Within LAK on r2SCAN geometries, an O atom (bonded to 1 Ga and 3 Zn; 2.88 Å from the defect) at interstitial H (charge -1; as H on metal; nearest metals Zn at 1.6 Å, Zn at 1.8 Å, Zn at 2.6 Å, Ga at 2.9 Å and Zn at 3.2 Å) in amorphous gallium zinc oxide with an atomic Ga:Zn ratio of 1:5 (remark: such values missed their lab check; a learned potential made the glass; usually not the lowest form at this charge) is found to have a ¹⁷O quadrupole coupling C_Q (eQV_zz/h) of -2.33 MHz.

tetragonal P42/nmc Hf₀.₅Zr₀.₅O₂ with N occupying 6.25% of anion sites and compensating V_O on 3.12% of O sites (0 GPa, Hf₁₆Zr₁₆O₅₈N₄ quasirandom supercell, single configuration) was studied in r2SCAN+rVV10, where its crystal volume per cation-sublattice site equals 33.18 Å3.

A C atom (bonded to H, N and 2 C; one of 2 alike) of intact adsorbed SiH3(NiPr2) on bare RuAl(110) surface (coverage = 1.00/nm2) was studied in r2SCAN on r2SCAN+rVV10 geometries (remark: at best metastable, as a reacted form is lower), where its Q_Bader of C (ground state) equals 0.43 e, its Bader charge on C in the core-hole state, including the charge of the hole equals -0.68 e, its Bader electrons gained by the adsorbate upon core-hole creation (overestimates the charge transfer) equals 0.38 and its peak-to-peak variation of the initial-state carbon 1s shift among like atoms equals 0.32 eV.

the gas-phase dissociative electron attachment e⁻ + Ga(NMe2) → Ga⁻ + NMe2 was studied in r2SCAN-D4//ωB97X-D3(BJ) (remark: not checked against measurements; an atom's spin-orbit lowering may be too small), where its minimum energy thermochemically required for the reaction at 0 K equals 2.56 eV.

CCCHCC* → CHCC* + C2* on Al-terminated θ-CuAl₂(001) was studied in harmonic transition-state theory on optB88-vdW//rev-vdW-DF2 (remark: the same calculation in rev-vdW-DF2 missed its lab check on barriers), where its log10 of the forward rate coefficient in s⁻¹ at 200 °C equals 5.5, its log10 of the forward rate coefficient in s⁻¹ at 300 °C equals 6.6 and its log10 of the forward rate coefficient in s⁻¹ at 400 °C equals 7.4.

Within LAK on r2SCAN geometries, an O atom (bonded to 1 In, 1 Ga and 2 Zn; 3.64 Å from the defect) at an O vacancy (charge +2; the missing O was bonded to 2 Ga and 1 Zn; nearest metals Zn at 1.6 Å, Ga at 2.4 Å, Ga at 2.7 Å, Zn at 3.5 Å and Ga at 3.5 Å) in amorphous oxide with a metal composition of In:Ga:Zn = 2:3:1 (remark: such values missed their lab check; a learned potential made the glass) is found to have a ¹⁷O quadrupole coupling C_Q (eQV_zz/h) of -2.98 MHz.

the gas-phase ion-pair formation e⁻ + Ru(Me-amd)2(CO) → Ru(Me-amd)(CO)⁺ + Me-amd⁻ + e⁻ (Me-amd: N,N'-dimethylacetamidinato) was studied in r2SCAN-D4//ωB97X-D3(BJ) (remark: not checked against measurements), where its minimum energy thermochemically required for the reaction at 0 K equals 8.40 eV.

Within r2SCAN+rVV10, one H2O molecule in amorphous SiO_x (x = 1.75) in a supercell of composition Si₄₀O₇₀ (static, min.-energy site, 1 cell, d(center–nearest atom) = 2.84 Å in pristine glass, min. contact d(H···O) = 2.13 Å) (remark: the glass is a bond-switching model) is found to have a 7th highest harmonic frequency from the guest-only partial Hessian of 180 1/cm, a 8th highest harmonic frequency from the guest-only partial Hessian of 140 1/cm and a 9th highest harmonic frequency from the guest-only partial Hessian of 110 1/cm.

Within HSE06 on r2SCAN geometries, an O atom (neighbours Ga at 1.82 Å (which has 4 O), In at 2.02 Å (4 O), Zn at 2.02 Å (5 O); 2.89 Å from the defect) at interstitial H (charge -1; as H on metal; nearest metals Zn at 1.6 Å, In at 1.8 Å, In at 3.4 Å, In at 3.4 Å and Zn at 3.4 Å) in amorphous InGaZnO4 (cooled at 3 K/ps) (remark: such values missed their lab check; a learned potential made the glass; usually not the lowest form at this charge; includes a lasting rearrangement of the glass; the sign means little, as η is near 1) is found to have a ¹⁷O quadrupole coupling C_Q (eQV_zz/h) of -4.39 MHz and a quadrupolar asymmetry parameter ηQ of 0.97.

The band of the antisymmetric N-H stretch of weakly hydrogen-bonded NH2 bonded to Si (2 modes per cell) at the reacting site after the step N-MoF5* + N2H4 → N-MoF4(NHNH2)* + HF (earlier: MoF6 binds at N-H and loses F as HF; one surface proton had also moved) on β-Si3N4(0001) with 6.0 NH2 and 6.0 NH per nm² (1.5 nm² cell) was studied in GGA-PBEsol (remark: the product may have lower forms), where its average length of the stretching bonds equals 1.022 Å.

Within r²SCAN, P at the Σ9 symmetric tilt boundary with GB plane (114) and tilt axis [1-10] in bcc Mo (substituted for Mo where the boundary is most open, one solute atom per 0.84 nm² of grain boundary) (remark: this method missed its lab check) is found to have a segregation energy relative to a substitutional site in bulk Mo (negative = favorable segregation) of -0.13 eV.

Within PBEsol + transition-state theory with r2SCAN vibrations, the Al self-interstitial in Pd₂Al₃ (space group P-3m1, No. 164) (remark: the same calculation in r2SCAN missed its lab check on diffusion in compounds) is found to have a log10 Dd ∥ c (defect diffusivity in cm²/s, T = 300 °C) of -6.0.

Within rev-vdW-DF2, the reaction CH3CHC(O)CHCHCHC* + O* → CH3CHC(O)CCHCHC* + OH* on Ir(111) is found to have a transition-state C–H bond length for the bond being broken of 1.38 Å, a TS H···O distance (bond formation) of 1.25 Å, an imaginary frequency of the transition state (magnitude, rigid slab) of 1428 1/cm, a net atomic Bader charges summed over the adsorbate in the transition state of -1.31 e and a ZPE correction to the forward barrier of -0.17 eV.

Within HSE06 on r2SCAN+rVV10 geometries, a free-standing (111) film of 2 cation layers cut from monoclinic (P21/c) ZrO2 (bare) (remark: not checked against measurements; the k-mesh can miss a band edge) is found to have an EA (bulk band edge, mean of both faces) of 2.68 eV.

Within PBEsol + Boltzmann transport with a constant mean free path, W3CoB3 (space group Cmcm) (r2SCAN structure, axes a < b < c) (remark: the same calculation in r2SCAN missed its lab check; the mean Hall coefficient's sign depends on the scattering that is assumed) is found to have a low-field ordinary Hall constant at 295 K for a field applied along the a direction (positive if hole-like) of 3.35 ×10⁻¹⁰ m³/C, an initial slope dρ_H/dB of the ordinary Hall resistivity for B ∥ b at 295 K (negative if electron-like) of 3.44 ×10⁻¹⁰ m³/C, an ordinary weak-field Hall coefficient at 295 K with the field along the c axis (negative for electron-like carriers) of -2.96 ×10⁻¹⁰ m³/C and an orientationally averaged weak-field ordinary Hall coefficient at 295 K of 1.27 ×10⁻¹⁰ m³/C.

P42/nmc-phase HfO₂ whose cation sites are 3.12% Be and whose O sites are 1.56% vacant, the vacancies compensating the dopant (epitaxially strained to the (111) plane of the polar phase at +2% biaxial strain, in its own lowest-energy orientation, single Hf₃₁BeO₆₃ SQS) was studied in r2SCAN+rVV10 (remark: the tetragonal cell is distorted, and is tetragonal only on average), where its average QTAIM atomic charge of Be equals 1.76 e, its average QTAIM atomic charge of Hf equals 2.73 e and its average QTAIM atomic charge of O equals -1.37 e.

In,Nb co-doped antipolar orthorhombic Pbca ZrO₂ with 3.12% In and 3.12% Nb on the cation sites (0 GPa, Zr₃₀InNbO₆₄ quasirandom supercell, single configuration) was studied in r²SCAN (remark: not checked against measurements), where its energy relative to the polar orthorhombic Pca2_1 phase equals -9.7 meV per formula unit.

Within RPBE, tungsten on the cobalt site at the prism-plane a-type edge dislocation in cobalt metal (space group P6₃/mmc, No. 194) (dislocation with 1/3⟨11-20⟩ Burgers vector on the (1-100) slip plane, line sense along [0001], supercell length 8.2 Å per defect along the line) is found to have a nearest-neighbor distance of W at the dislocation core of 2.48 Å, a net charge of W at the dislocation core from Löwdin population analysis of -0.10 e, a Hirshfeld moment on the W atom at the dislocation core of 0.56 Bohr magnetons, a separation between the most favourable binding site and the centre of the dislocation core of 1.3 Å and an excess Voronoi volume of the lowest-energy site, evaluated in the undecorated dislocation core of 18.3 %.

Within rev-vdW-DF2, the reaction RhCl(PF3)2* → Rh(PF3)2* + Cl* on Si-terminated MnP-type RhSi(011) (axes b < a < c) (remark: this method missed its lab check; the barrier may be too low, as DFT didn't follow the whole path; it probably has a faster way to split) is found to have a barrier height from the adsorbed reactant to the transition state of 0.53 eV and an apparent activation energy relative to the gas-phase reactant of -3.29 eV.

Within r²SCAN, an added B atom in a-Ta₄N₅ (geometry-optimized from the largest cavities, site average) (remark: a learned potential made the glass) is found to have a Bader charge of B at its equilibrium site of 0.91 e, a QTAIM atomic volume of B at the equilibrium position of 7.0 Å3, an atomic magnetic moment of B at a local energy minimum of 0.0 Bohr magnetons and a dNN of B at its relaxed site of 1.45 Å.

The F interstitial neighboring the H interstitial in low quartz (silicon dioxide) (charge +1, spin 1/2, about C1 symmetry, nucleus: Si with 4 O at 1.60 to 1.63 Å, 3.06 Å from the atom with the most spin) was studied in PBEsol on HSE06 geometries (remark: HSE06, which gave the structure, may spread the hole too far), where its ∫(ρ↑ − ρ↓) dV over the atom's Voronoi cell equals 0.000 electrons.

the gas-phase dissociative ionization e⁻ + SiH2MeCl → SiHMeCl⁺ + H + 2 e⁻ was studied in ωB97M-V//ωB97X-D3(BJ) (remark: not checked against measurements), where its minimum energy thermochemically required for the reaction at 0 K equals 11.06 eV.

the Br-loss channel forming SrBr⁻ in DEA to gaseous SrBr₂ was studied in PBE0-D3(BJ)//ωB97X-D3(BJ) (remark: not checked against measurements), where its minimum energy thermochemically required for the reaction at 0 K equals 3.09 eV.

Within scalar-relativistic ωB97M-V, an isolated Zr⁰–Bi⁰ atom pair (zero of energy at infinitely separated atoms, lowest electronic state obtained) (remark: not checked against measurements; lacks spin-orbit coupling, which matters here) is found to have an E_int at R = 1.8 Å of 12.39 eV, an E_int at R = 2 Å of 4.027 eV, an E_int at R = 2.2 Å of 0.061 eV and an E_int at R = 2.4 Å of -1.435 eV.

Within r2SCAN+rVV10//PBE0-D3(BJ), the gas-phase reaction Al(CH3CH(CH2)CH3)Cl2 → Al(CH3CH(CH2)CH3)Cl + Cl (remark: not checked against measurements) is found to have a ΔH_rxn at 298 K of 488.9 kJ mol⁻¹.

Within HISS, an O-vacancy center plus extra F in the near-interface region of the Si₄O₅N₂/Si(001) structure (0.3 Å from interface 1 on the amorphous Si₄O₅N₂ side) (remark: one site in one model; its depth differs with its charge; the same calculation in HSE06 missed its lab check) is found to have a +1/0 trap level above the silicon valence band edge of 0.65 eV.

one Fe atom on free-standing monolayer 1H-TaS2 with one S vacancy in the upper face was studied in RPBE on rev-vdW-DF2 geometries (remark: not checked against measurements), where its energy barrier for penetration through the sheet from above, measured from the landing site equals 1.88 eV and its activation energy for passing through the sheet from below, starting from the landing site equals 1.97 eV.

Within HSE, a stack of amorphous Al₂O₃ between TaN(001) electrodes with 4.8 extra O atoms/nm² (at interface 2) (remark: one small model of the interface; this method failed its lab check) is found to have an electron barrier height ΦB,n at the electrode/oxide interface of 2.10 eV.

pristine GaAs(110) after adsorption of 6.7 HF/nm² (1.35 nm² slab cell) was studied in rev-vdW-DF2//r2SCAN+rVV10 (remark: r2SCAN+rVV10 missed its lab check on level shifts), where its shift of the vacuum level from the unmodified surface, relative to the potential deep in the slab equals 1.56 eV.

Within r²SCAN, a Zn atom (bonded to 4 O; 2.98 Å from the defect) at interstitial H (charge -1; as a hydroxyl; nearest metals Zn at 2.0 Å, Zn at 2.2 Å, Zn at 2.6 Å, In at 2.6 Å and Zn at 2.7 Å) in amorphous indium zinc oxide with an atomic In:Zn ratio of 1:3 (remark: not checked against measurements; a learned potential made the glass; it may ionize in a larger cell; metals trap two of the electrons, and in HSE06 such forms are almost never as stable as charge +1; without the cell's charged background, about 0.2 eV higher per unit of positive charge; with the core hole its sign may differ) is found to have an initial-state Zn 1s binding energy relative to the average for zinc in the defect-free film of -0.12 eV and a ΔEB(Zn 1s, initial state) with respect to the same site in the defect-free cell of -0.13 eV.

Within B2GP-PLYP-D3(BJ)//ωB97X-D3(BJ), the gas-phase dissociative ionization e⁻ + SnCl2(SMe2) → SnCl2⁺ + Me2S + 2 e⁻ (remark: not checked against measurements) is found to have a minimum energy thermochemically required for the reaction at 0 K of 10.89 eV.

Ta on B's site in h-BN (space group P63/mmc) was studied in G0W0 from r2SCAN + r2SCAN+rVV10 relaxation energies (remark: spin-orbit coupling matters here, and is left out; less sure for a partly filled d or f shell; an unsure finite-size correction; the host's gap may be too narrow; not converged with the cell's size; not checked against measurements), where its trap level Et − Ev (+2/+1) equals 2.25 eV.